Calculated properties

compound	space group	system	theory	remark	result
gas-phase ion-pair formation e⁻ + Ti(NH2)3(NMe2) → Ti(NH2)2(NMe2)⁺ + NH2⁻ + e⁻	-	-	PBE0-D3(BJ)//ωB97X-D3(BJ)	not checked against measurements	thermochemical threshold energy at 0 K 9.06 eV
gas-phase dissociative electron attachment e⁻ + AlCl2(NMe2) → AlCl2 + NMe2⁻	-	-	ωB97M-V//ωB97X-D3(BJ)	not checked against measurements	thermochemical threshold energy at 0 K 3.58 eV
pristine Mo(110)	-	Si atom (bonded to 4 Mo of the surface) of reacted SiH2I2 (split into Si (on Mo), 2 × H (on Mo) and 2 × I (on Mo)), coverage 0.89 per nm²	r²SCAN+rVV10	other products may be lower	shortest bond length Si-Mo (to the surface) 2.43 Å; longest bond length Si-Mo (to the surface) 2.81 Å; height above the adsorbate-free surface's top heavy atom 1.9 Å
TiN(100) (clean surface)	-	reaction [C6H6N]* + Mo(NtBu)2(NMe2)2 → NMe2* + [C6H6N]Mo(NtBu)2(NMe2) (Mo(NtBu)2(NMe2)2 = bis(tert-butylimido)bis(dimethylamido)molybdenum) at a full inhibitor layer of aniline (bound by aniline → C6H6N* + ½ H2; 4.5 per nm²), 1.78 nm² cell, gas at 10 Pa	transition-state theory on r²SCAN+rVV10	not checked against measurements; from a constrained structure, not a true saddle; its electronic state is in doubt; with estimated vibrations	log10 of the prefactor of the reaction from the adsorbed state in s⁻¹ (250 °C) 8.6; log10 of the rate constant of the reaction from the adsorbed state in s⁻¹ (250 °C) -46.5
RuAl	Pm3̄m	[010]-oriented step edge on the aluminum-terminated (100) face, unreconstructed, one layer high, from the vicinal (201) surface with terraces 6.0 Å wide, second lowest-energy edge termination in PBEsol at midway chemical potentials, whose least coordinated atom is Al with 8 neighbours, with 0.5 fewer Al atoms per period than the crystal and its terraces would have, for the Al atom with 11 neighbours within 3.09 Å	PBEsol	-	outward displacement from the bulk site (normal to the vicinal surface) -0.02 Å; mean change in its bond lengths from the bulk -0.4 %
[MoOF₂(OH)₂]- in aqueous media	-	distorted trigonal bipyramidal, doublet	ωB97M-V/SMD//B3LYP-D4 with no outer waters	-	intrinsic atomic orbital charge on Mo 1.89 e; mean intrinsic atomic orbital charge per F ligand -0.63 e; intrinsic atomic orbital charge on the oxo ligand -0.65 e; mean intrinsic atomic orbital charge per hydroxide ligand -0.50 e; intrinsic atomic orbital charge on the most positive H 0.392 e; spin population on Mo 0.96
In6 cluster adsorbed on monolayer WSe₂	-	lowest heaped or upright form	r²SCAN+rVV10	-	shortest In-In distance within the cluster 2.88 Å; shortest distance to a surface Se atom 3.08 Å; net Bader charge on the cluster 0.41 e; net Hirshfeld spin moment on the cluster 0.0 μB; adhesion energy against the free cluster frozen in this shape (positive if bound) 1.33 eV
Si0.5Ge0.5(100)-(2×1), with one F on each dimer atom	-	etch step (*Ge)SiF3 + H(g) → *Ge• + SiHF3(g) (H• breaking the last Si-Ge back bond, from the Si side; once the site has reacted with 2 F2), at a site where one Si atom starts bonded to F at 1.56, F at 1.59, F at 1.59, Ge at 2.36 Å, 1.22 nm² cell	r²SCAN+rVV10	this method missed its lab check on barriers; its electronic state is in doubt; no saddle was found; one random arrangement of the alloy; semilocal DFT tends to lower or remove radicals' barriers; the barrier from the intact adsorbed state is unknown	overall barrier (largest rise from any state to a later one, desorption included) 0.61 eV
BCl₃ adsorbed on the clean α-Al₂O₃(0001) surface	-	coverage 0.73 per nm², reacted: split into BCl2 (on Al and O) and Cl (on Al), 1 B-Cl bond opened	rev-vdW-DF2//r²SCAN+rVV10	not checked against measurements; other products may be lower	reactive adsorption energy from the gas (negative if exothermic) -2.77 eV
gas-phase reaction ZrMeCl3 → ZrCl3 + Me	-	-	a collision-limit estimate on ωB97M(2)//PBE0-D3(BJ)	not checked against measurements	log10 of an upper bound on the high-pressure rate constant in s⁻¹ (200 °C) -14.6; log10 of an upper bound on the high-pressure rate constant in s⁻¹ (300 °C) -9.0; log10 of an upper bound on the high-pressure rate constant in s⁻¹ (400 °C) -5.1
gaseous hydrogen sulfide (H2S)	-	S atom (bonded to 2 H), isolated molecule	r²SCAN on r²SCAN+rVV10 geometries	-	Bader charge of S (ground state) 0.07 e; Bader charge of S (with the core hole, counting its charge) 0.08 e
In-Ga-Zn oxide (amorphous, 1:3:2 metal atomic ratio)	-	O atom (bonded to 1 In, 1 Ga and 1 Zn; 3.07 Å from the defect) at an O vacancy holding one H (charge -1; as H on metal; the missing O was bonded to 1 In and 2 Ga; nearest metals Ga at 1.5 Å, Ga at 1.7 Å, In at 2.7 Å, Zn at 3.1 Å and In at 3.5 Å)	r2SCAN	not checked against measurements; a learned potential made the glass; metals trap two of the electrons, and in HSE06 such forms are almost never as stable as charge +1; without the cell's charged background, about 0.2 eV higher per unit of positive charge; with the core hole its sign may differ	initial-state O 1s binding-energy shift (relative to its element's mean in the defect-free film) -0.18 eV; initial-state O 1s binding-energy shift (relative to the same atom without the defect) 0.08 eV
Y₂CoGa₈	P4/mmm	r2SCAN structure	r²SCAN + SOC	-	ballistic conductance per area (across the (001) plane) 0.313 ×10¹⁵ S/m²; ballistic conductance per area (across the (100) plane) 0.580 ×10¹⁵ S/m²; ballistic conductance per area (across the (110) plane) 0.611 ×10¹⁵ S/m²; ballistic conductance per area (across the (101) plane) 0.561 ×10¹⁵ S/m²; ballistic conductance per area (across the (111) plane) 0.595 ×10¹⁵ S/m²
uncovered (111) face of CoSi₂ with a terminal silicon–cobalt–silicon trilayer	-	Si atom (in SiH3; bonded to 3 H, and to Co of the surface) of reacted SiH4 (split into SiH3 (on Co) and H (on Co and Si)), coverage 0.91 per nm²	PBEsol ΔSCF on r²SCAN+rVV10 geometries	its lab check passed, but had no case like this; other products may be lower	core-level Si 2p3/2 binding energy (from the Fermi level, calibrated to one measured line) 99.25 eV; core-level Si 2p3/2 binding-energy shift (relative to the substrate's own line) -0.33 eV
non-crystalline Si₃N₄ with 4.3 surface NH₂ and 4.3 surface NH per square nanometer	-	dicarbonyl(methylcyclopentadienyl)(nitrosyl)molybdenum adsorbed on a full inhibitor layer of acetic acid (bound by AcOH + NH2* → C2H3O2* + NH3; 4.3 per nm²), 1.16 nm² cell, gas at 10 Pa	transition-state theory on r²SCAN+rVV10	not checked against measurements; one patch of a glass that a learned potential made; the slab has a lower form; with estimated vibrations	log10 of the equilibrium fractional coverage by the intact molecule, ignoring reactions (250 °C) -6.3
layered hexagonal phase of GaN containing zinc at 25% and niobium at 12.5% of the cation sites, constrained to stay flat	-	stress-free, one quasi-random Ga30Zn12Nb6N48 cell	r²SCAN+rVV10	not checked against measurements	lattice constant a 3.355 Å; lattice constant c 4.704 Å
Te-doped 4H-SiC (P6₃mc, 1.56% of Si sites substituted, 7.6×10²⁰ cm⁻³)	-	periodic array of neutral dopants, site beside 4 C (hexagonal), at the undoped r2SCAN lattice, site symmetry 3m, no spin-orbit coupling	r2SCAN	not checked against measurements; another form is close in energy, and other methods may prefer it; other states lie between the host-like edges	computed change in the band gap on doping (between the host-like band edges) 0.010 eV
aqueous cleavage of the Si-O bond of Si(C2H5)(OH)2-OSiH3 (a cluster model of a low-k film or a silane's monolayer) by H3PO4	-	3 further explicit waters, etchant at 1 mol/L, associative path	LC-ωPBE-D3(BJ)/SMD//B3LYP-D4	this method missed its lab check; the change with temperature is unreliable	log10 of the Eyring rate per bond in s⁻¹ (80 °C, 1 mol/L of etchant) -0.2; log10 of the Eyring rate per bond in s⁻¹ (160 °C, 1 mol/L of etchant) 0.3
the reaction N2H4* → 2 NH2* on Ru(0001) precovered with 0.6 cymene per nm²	-	1.59 nm² cell, cymene: p-cymene	r²SCAN+rVV10//rev-vdW-DF2	the same calculation in rev-vdW-DF2 missed its lab check on clean surfaces' barriers; any barrier to entering the layer is left out	energy of the transition state relative to the gas-phase reactant -1.23 eV
gaseous NiHCl	-	-	PW6B95-D3(BJ)//ωB97X-D3(BJ)	the singlet is spin-contaminated, so the true gap may be twice this	energy of the singlet relative to the triplet 40.1 kJ/mol
vacancy-compensated Mg-doped Pca2₁ Hf₀.₅Zr₀.₅O₂, Mg on 6.25% of cation sites and vacancies on 3.12% of O sites	-	stress-free, one quasi-random Hf15Zr15Mg2O62 cell	r²SCAN+rVV10	not checked against measurements	lattice constant a 5.220 Å; lattice constant b 5.045 Å; lattice constant c 5.078 Å
methyl-modified amorphous SiO₂ (SiOCH surrogate, 2.8 Si-CH₃ and 1.4 OH groups/nm²) with O-H* converted to O-MoO₂Br* by MoO₂Br₂ through HBr elimination	-	reaction MoO2Br* + H2 → MoHOBr(OH)*, 1.45 nm² cell	rev-vdW-DF2//r²SCAN+rVV10	not checked against measurements; one patch of a glass that a learned potential made; the slab may have a lower form	activation barrier (from the adsorbed state) 1.63 eV; transition-state energy (relative to the separated reactants) 1.57 eV; reaction energy (from the separated reactants to the adsorbed products) 0.61 eV
vacancy-compensated Sr-doped Pca2₁ HfO₂, Sr on 3.12% of cation sites and vacancies on 1.56% of O sites	-	(001) film at 0% biaxial strain, one quasi-random Hf31SrO63 cell, uniform polarization reversal with the polar and spacer layers swapping roles	LDA	the same calculation in r2SCAN+rVV10 missed its lab check; real films switch at far lower fields	intrinsic coercive field from the path's steepest slope (forward) 16.3 MV/cm; intrinsic coercive field from the path's steepest slope (backward) 38.3 MV/cm
melt-quenched amorphous InGaZnO₄ (quench rate 270 K/ps)	-	Ga atom (bonded to 5 O; 3.72 Å from the defect) at interstitial H (charge -1; as H on metal; nearest metals Zn at 1.7 Å, In at 1.9 Å, Zn at 2.6 Å, Ga at 2.8 Å and Ga at 3.0 Å)	HSE06 on r²SCAN geometries	such values missed their lab check; a learned potential made the glass; usually not the lowest form at this charge	quadrupole coupling C_Q of ⁷¹Ga -10.7 MHz
diamond cubic Si	-	Au in an interstitial position (Auᵢ), net spin 1 μB at charge 0 and 0 μB at charge -1, in a metastable form at charge 0	HSE06	one charge is never the lowest (negative U); the carrier changes its orbital on the way; one vibration describes it poorly; from an extrapolated curve; such barriers missed their lab check, and real ones can be far lower	classical capture barrier from the configuration-coordinate curves (electron capture at charge 0) 0.27 eV; Marcus capture barrier (electron capture at charge 0) 0.01 eV
the gas-phase dissociation RuClBr2⁻ → RuClBr⁻ + Br	-	-	ωB97M-V//ωB97X-D3(BJ)	not checked against measurements	dissociation energy at 0 K 2.84 eV
second transition state for hydrolysis of the Si–O bond in the SiO₂ cluster model Si(OSiH₃)F₂-OSiH₃ in water	-	3 further explicit waters, in pure water, associative path; at this point: H transfer	B3LYP-D4/C-PCM	-	Si-O distance (bond to the leaving group) 1.659 Å; magnitude of the imaginary frequency 293 cm-1
gaseous IrCl(OH)⁻	-	triplet, anion of: chloro(hydroxo)iridium	B2GP-PLYP-D3(BJ)//ωB97X-D3(BJ)	the singlet is spin-contaminated, so the true gap is probably about twice this	electronic energy of the singlet relative to the triplet 0.37 eV
gaseous Zn(NMe2)2⁺	-	doublet, cation of: bis(dimethylamido)zinc	ωB97X-D3(BJ)	-	shortest Zn-N distance (center to ligand) 1.770 Å; longest Zn-N distance (center to ligand) 1.880 Å; N-Zn-N angle 180 degrees
(100) surface of HfF₄	-	reaction Hf* + 4 F* + 2 NH3(g) → Hf vacancy + HfF4(NH3)2(g) at a top Hf atom (originally bonded to 6 F), 1.52 nm² cell	HSE06-D3(BJ)//r²SCAN+rVV10	not checked against measurements	overall reaction energy per atom removed 1.33 eV
an adlayer of IrCp on Ir(111)	-	1.61 nm² cell	rev-vdW-DF2	at best metastable in rev-vdW-DF2; a forced packing, past saturation; lies above a mixture of thinner and denser layers in rev-vdW-DF2	work function (5.0 per nm²) 3.95 eV; mean Bader charge per adsorbate (5.0 per nm²) 0.03 e
hydroxylated monoclinic HfO2(001), with 7.6 bridging OH per nm²	-	reaction O-Hf(NMe2)3* + H2O → O-Hf(NMe2)2(OH)* + HNMe2 (co-reactant's ligand exchange; following O-H* + Hf(NMe2)4 → O-Hf(NMe2)3* + HNMe2; the grafted Hf is bonded to two O and one OH of the surface), 1.06 nm² cell	HSE06-D3(BJ)//r²SCAN+rVV10	not checked against measurements	adsorption energy before reaction (negative if bound) -0.91 eV; reaction energy (from the separated reactants to the separated products) -0.26 eV; reaction energy (from the separated reactants to the separated products, at the best site found) -0.92 eV; reaction energy (from the separated reactants to the adsorbed products, before desorption) -1.05 eV; desorption energy of the gaseous product 0.79 eV